Zn$_{6}$HgS$_{6}$Se in R3m was studied in PBEsol, where its hole effective mass (harmonic mean over directions) equals 0.441 m₀, its shear modulus (VRH average) equals 29.69 GPa, its Hill-averaged Young's modulus equals 78.42 GPa, its elastic constant C$_{11}$ equals 117.3 GPa and its elastic constant C$_{12}$ equals 50.88 GPa.

CdBe4S2Se3 in Imm2 was studied in r2SCAN (remark: doubtful), where its hole effective mass (harmonic mean over directions) equals 0.582 m₀.

Within PBEsol, CaCu$_{2}$SeS in C2/m is found to have a hole effective mass (harmonic mean over directions) of 0.282 m₀, a shear modulus (VRH average) of 35.74 GPa, a Hill-averaged Young's modulus of 93.28 GPa, a highest phonon frequency at q = 0 for the cell used in the calculation of 290.9 cm^-1, an energy of mixing ΔE$_{mix}$ (reference states: CaCu$_{2}$S$_{2}$ and CaCu$_{2}$Se$_{2}$, both in space group P$\bar{3}$m1) of 1.925 meV/atom and a ν (Hill average) of 0.305.

HfTeH2 in I4mm was studied in LDA+SOC (remark: doubtful: the gap is so narrow that the bands may be inverted), where its hole effective mass (harmonic mean over directions) equals 0.368 m₀.

Within PBEsol, Pb$_{3}$ZnS$_{4}$ in Amm2 is found to have a hole effective mass (harmonic mean over directions) of 0.222 m₀.

Within OFR2, K₄SeSO₆ in P3m1, #156 (remark: doubtful) is found to have a hole effective mass (harmonic mean over directions) of 5.263 m₀.

Within LDA, B$_{6}$NP$_{5}$ in Pmm2 is found to have a hole effective mass (harmonic mean over directions) of 0.293 m₀.

TlCdRhCl$_{6}$ in P312 was studied in PBEsol (remark: doubtful: two programs disagree under PBEsol), where its hole effective mass (harmonic mean over directions) equals 2.867 m₀.

Within r2SCAN+D3(BJ), CaSc$_{2}$SnO$_{6}$ in R3 is found to have a hole effective mass (harmonic mean over directions) of 2.634 m₀.

Al$_{5}$P$_{2}$As$_{3}$ in R3m was studied in r2SCAN, where its hole effective mass (harmonic mean over directions) equals 0.318 m₀.

Cd$_{4}$S$_{2}$SeTe in P$\bar{4}$m2 was studied in mTASK (remark: doubtful), where its hole effective mass (harmonic mean over directions) equals 0.414 m₀.

Cs$_{2}$CaBr$_{2}$I$_{2}$ in I4/mmm was studied in r2SCAN (remark: doubtful), where its hole effective mass (harmonic mean over directions) equals 1.852 m₀.

RbAlBrCl$_{5}$ in P1 was studied in r2SCAN+D3(BJ)-ATM (remark: doubtful), where its hole effective mass (harmonic mean over directions) equals 6.900 m₀.

KLaO$_{2}$ in R$\bar{3}$m was studied in LDA, where its hole effective mass (harmonic mean over directions) equals 1.505 m₀.

Within r2SCAN, NbRuAs in F$\bar{4}$3m is found to have a hole effective mass (harmonic mean over directions) of 0.603 m₀, a shear modulus (VRH average) of 73.56 GPa, a Hill-averaged Young's modulus of 196.4 GPa, an elastic constant C$_{11}$ of 278.2 GPa and an elastic constant C$_{12}$ of 158.2 GPa.

MgBe3O4 in Cm was studied in mBJ (remark: doubtful), where its hole effective mass (harmonic mean over directions) equals 2.086 m₀.